Computed values

Formula; Case; Method; Remark; Ionic polarization from formal charges [μC/cm²]
Ca3Zr2O7 (Ruddlesden-Popper); (001) film at +2% biaxial strain, space group Cmc21, the ideal Ruddlesden-Popper cell's axes a ≤ b; PBEsol; "not checked against measurements; the cell is polar, so this may be a frozen ferroelectric's response"; 16.1
Ca-doped BaZrO3 perovskite (6 Ca replacing Ba per 8 f.u.); single SQS, zero stress, space group P42mc, pseudocubic axes a ≤ b ≤ c; LDA; "not checked against measurements; the perovskite cell's tilts and polarity may come from its cation order; the cell is polar, so this may be a frozen ferroelectric's response; includes local shifts around the defects"; 17.3
Ca-doped BaZrO3 perovskite (2 Ca replacing Ba per 8 f.u.); Pmm2 (No. 25), one unstressed SQS cell, pseudocubic setting with a ≤ b ≤ c; r²SCAN+rVV10; "not checked against measurements; the perovskite cell's tilts and polarity may come from its cation order; the cell is polar, so this may be a frozen ferroelectric's response; includes local shifts around the defects"; 6.8
anatase polymorph of TiO2 doped substitutionally with 1 Nd (for Ti) and interstitially with 1 H per 8 formula units; minimum-energy configuration among those examined, symmetry P1, at zero applied stress, ideal anatase axes ordered a ≤ b; LDA; "not checked against measurements; the cell is polar, so this may be a frozen ferroelectric's response; includes local shifts around the defects"; 7.0
rutile TiO2 with 2 Ti replaced by Ga and 1 oxygen vacancy in a supercell of 8 formula units; (001) film at a biaxial strain of +2%, lowest-energy atomic arrangement found, space group P1, ideal rutile basis with a ≤ b; LDA; "not checked against measurements; the cell is polar, so this may be a frozen ferroelectric's response; undoped rutile TiO2 comes out much too soft; includes local shifts around the defects"; 11.0
rutile TiO2; (101) film strained 25% of the way to the lattice of WO2, space group P21/c, the ideal rutile cell's axes; LDA; "not checked against measurements; its symmetry isn't settled; undoped rutile TiO2 comes out much too soft"; 0.0
rutile TiO2 with 1 Ge for Ti in 8 formula units; (110) film clamped to the lattice of SnO2, space group P1, the ideal rutile cell's axes a ≤ b; r²SCAN+rVV10; "not checked against measurements; for one orientation of the dopants; the cell is polar, so this may be a frozen ferroelectric's response; undoped rutile TiO2 comes out much too soft; includes local shifts around the defects"; 20.7
rutile TiO2 with 4 Ce for Ti in 8 formula units; one quasi-random cell, stress-free, space group P1, the ideal rutile cell's axes a ≤ b; r²SCAN+rVV10; "not checked against measurements; the rutile cell is partly reconstructed; the cell is polar, so this may be a frozen ferroelectric's response; undoped rutile TiO2 comes out much too soft; includes local shifts around the defects"; 22.3
rutile TiO2 with 1 Mg for Ti and 2 Sb for Ti in 8 formula units; lowest arrangement found, stress-free, space group Imm2, the ideal rutile cell's axes a ≤ b; LDA; "not checked against measurements; the cell is polar, so this may be a frozen ferroelectric's response; undoped rutile TiO2 comes out much too soft; includes local shifts around the defects"; 5.0
anatase TiO2 with 2 Sb for Ti and 2 N for O in 8 formula units; lowest arrangement found, stress-free, space group Pm, the ideal anatase cell's axes a ≤ b; PBEsol; "not checked against measurements; functionals disagree on whether it's polar; the cell is polar, so this may be a frozen ferroelectric's response; includes local shifts around the defects"; 8.3
anatase cell of 8 TiO2 units with 3 of its titanium atoms replaced by zirconium; single stress-free SQS cell, P2, axes as in undistorted anatase, a ≤ b; PBEsol; "not checked against measurements; the cell is polar, so this may be a frozen ferroelectric's response; includes local shifts around the defects"; 2.0
Sr5Ti4O13 (Ruddlesden-Popper); (001) film at +0.5% biaxial strain, space group Ccc2, the ideal Ruddlesden-Popper cell's axes a ≤ b; r²SCAN+rVV10; "not checked against measurements; functionals disagree on whether it's polar; the cell is polar, so this may be a frozen ferroelectric's response; its symmetry isn't settled"; 4.2